HgInPb3Bi (space group P-6), (11-20) surface | LDA | E_surf: 0.41 J/m2